r²SCAN predicts that the Al 2p XPS peak of Mn₂Al₃ intermetallic (P4₁32) (reference: aluminium, in space group 225) has an EB referred to the Fermi level of 72.58 eV, a core-level ΔEb of -0.12 eV, an initial-state term of the binding energy shift ΔEB of -0.33 eV and a screening contribution to ΔEB of 0.21 eV.